When the reaction Mg-O + HF → Mg-F + H-O of one molecule with one Mg-O bond in amorphous MgSiO3 (at one 2.03 Å bond picked for a low transition state, with the attacked Mg bonded to 5 O, and the leaving O to 1 Si and 2 Mg at angles of 132° and 134° to the bond, in the product) is calculated with r2SCAN+rVV10 (remark: a learned potential made the glass; other bonds change too; the molecule falls apart with no barrier; the attacked bond doesn't fully break), the Bader charge of the attacked Mg is 1.71 e, the Bader charge of the leaving O is -1.54 e, the Bader charge of the molecule's F is -0.86 e and the Bader charge of the transferred H is 0.66 e.
When the reaction Mg-O + H2O → Mg-OH + H-O of one molecule with one Mg-O bond in a-MgAl2O4 (at one 1.97 Å bond picked for a low transition state, with the attacked Mg bonded to 5 O, and the leaving O to 1 Al and 2 Mg at angles of 94° and 137° to the bond, in the product) is calculated with r2SCAN+rVV10 (remark: a learned potential made the glass; other bonds change too; the molecule falls apart with no barrier; the attacked bond doesn't fully break), the Bader charge of the attacked Mg is 1.70 e, the Bader charge of the leaving O is -1.52 e, the Bader charge of the molecule's O is -1.44 e and the Bader charge of the transferred H is 0.64 e.